Calculated properties

Formula  Symmetry  System  Functional  Remark  Result
Ga₄In₂PAs₅  P3m1, no. 156  substitutional lead on the indium site (next to 1 As and 3 P), 1 in 8  DFT (PBEsol)  -  computed electronic gap between occupied and empty levels 0.000 eV
KVS2O8  R-3  neutral S interstitial, 36-atom cell  HSE06 hybrid DFT  -  computed electronic gap between occupied and empty levels 1.790 eV; net spin magnetisation per cell 6 μB; maximum local spin moment 1.663 μB
RbInBiH  R3m  neutral H vacancy, 32-atom cell  r2SCAN+D3(BJ)  -  computed electronic gap between occupied and empty levels 0.000 eV
HfZrS2Se2  P2/m  Bi substituting for Se (next to 3 Zr), 1 in 8  r2SCAN+rVV10  -  computed electronic gap between occupied and empty levels 0.000 eV
Zn₃Mg₃S₄Se₂  Cm, no. 8  substitutional aluminum on the zinc site (site 1 of 3), 11.1% Al  HSE06 hybrid DFT  -  computed electronic gap between occupied and empty levels 0.000 eV
stannite-type CdCu₂GeTe₄  -  -  AM05  -  computed electronic gap between occupied and empty levels 0.000 eV
AlIn₅As₄Sb₂  P1, no. 1  substitutional bismuth on the antimony site (next to 1 Al and 3 In), 1 in 4  r2SCAN+SOC  -  computed electronic gap between occupied and empty levels 0.037 eV
ordered HgSe₀.₂Te₀.₈  Cm, no. 8  substitutional gold on the mercury site (site 5 of 5), 1 in 15  AM05  -  computed electronic gap between occupied and empty levels 0.000 eV
ZnAg₂SiTe₄  I4̄2m, no. 121  substitutional antimony on the silicon site, 1 in 5  AK13  -  computed electronic gap between occupied and empty levels 0.305 eV
LiInS2  Pna21  neutral In vacancy, 32-atom cell  HSE06 hybrid DFT  -  computed electronic gap between occupied and empty levels 1.404 eV; net spin magnetisation per cell 1 μB; maximum local spin moment 0.416 μB
ordered InP₀.₅As₀.₅  Pmm2, no. 25  -  DFT (PBEsol)  -  computed electronic gap between occupied and empty levels 0.046 eV
ordered HgS₀.₂₅Te₀.₇₅  P4̄m2, no. 115  -  HSE06 hybrid DFT  -  computed electronic gap between occupied and empty levels 0.192 eV
PdTiSi  Pnma, no. 62  -  HSE06 hybrid DFT  -  computed electronic gap between occupied and empty levels 0.000 eV
stannite ZnCu₂GeS₄  I4̄2m, no. 121  substitutional vanadium on the germanium site, 1 in 4  DFT (PBEsol)  -  computed electronic gap between occupied and empty levels 0.000 eV
MoBaO₄  C2/c, no. 15  substitutional calcium on the molybdenum site, 1 in 4  HSE06 hybrid DFT  -  computed electronic gap between occupied and empty levels 2.876 eV; net spin magnetisation per cell 4 μB; maximum local spin moment 0.743 μB
In4PAs2Sb  I-4  N substituting for As (site 2 of 2), 1 in 8  HSE06 hybrid DFT  -  computed electronic gap between occupied and empty levels 0.089 eV
NaLa2RuO6  P21/c  Ba substituting for La, 1 in 8  HSE06 hybrid DFT  not the ground state  computed electronic gap between occupied and empty levels 1.111 eV; net spin magnetisation per cell 11 μB; maximum local spin moment 1.832 μB
cinnabar-type HgSe  -  substitutional rhenium on the mercury site, 1 in 12  DFT (PBEsol)  -  computed electronic gap between occupied and empty levels 0.000 eV
H4NI  P4/nmm  neutral H vacancy, 48-atom cell  DD-RSH-CAM  -  computed electronic gap between occupied and empty levels 3.299 eV; net spin magnetisation per cell 1 μB; maximum local spin moment 0.441 μB
CdMgSTe  R3m, no. 160  substitutional silver on the cadmium site (next to 1 S and 3 Te), 1 in 8  HSE06 hybrid DFT  -  computed electronic gap between occupied and empty levels 0.000 eV
ordered Ge₆.₅Si₀.₅C  P1, no. 1  substitutional arsenic on the germanium site (site 2 of 13), 1 in 26  r2SCAN meta-GGA  -  computed electronic gap between occupied and empty levels 0.000 eV
GaInO₃ II  -  substitutional copper on the gallium site, 1 in 6  vdW-DF3-opt2  -  computed electronic gap between occupied and empty levels 0.769 eV
ZrP2O6F2  P-3  neutral F interstitial, 33-atom cell  HSE06+D3(BJ)  -  computed electronic gap between occupied and empty levels 0.288 eV; maximum local spin moment 0.149 μB
Sr2Cu2ZrSe5  C2/m  -  vdW-DF2  -  computed electronic gap between occupied and empty levels 0.039 eV
ordered NbAs₀.₅P₀.₅  C2, no. 5  -  AM05  -  computed electronic gap between occupied and empty levels 0.000 eV
stannite SnHgCu₂Te₄  -  substitutional lead on the tin site, 1 in 4  HSE06 hybrid DFT  -  computed electronic gap between occupied and empty levels 0.000 eV
Sn₂ZnMg₃O₈  Imm2, no. 44  neutral vacant magnesium site (6-fold site), 28-atom cell  HSE06 hybrid DFT  -  computed electronic gap between occupied and empty levels 1.546 eV; net spin magnetisation per cell 2 μB; maximum local spin moment 0.451 μB
GeSiN₂O  Pmm2, no. 25  substitutional sulfur on the nitrogen site (next to 1 Ge and 2 Si), 1 in 16  DFT-LDA  -  computed electronic gap between occupied and empty levels 0.366 eV
In₆PAsSb₄  P1, no. 1  substitutional tin on the antimony site (site 3 of 4), 1 in 8  DFT (PBEsol)  -  computed electronic gap between occupied and empty levels 0.000 eV
ordered Ge₀.₇₅Si₀.₂₅  P2₁/m, no. 11  neutral vacant germanium site (site 3 of 3), 32-atom cell  vdW-DF-cx  -  computed electronic gap between occupied and empty levels 0.000 eV
Sn₅Ge₅Si₂  P3m1, no. 156  substitutional aluminum on the germanium site (site 1 of 5), 1 in 15  HISS  -  computed electronic gap between occupied and empty levels 0.000 eV
Cu2ZnGeTe4  I-42m  Ni substituting for Ge, 1 in 4  DFT (PBEsol)  -  computed electronic gap between occupied and empty levels 0.000 eV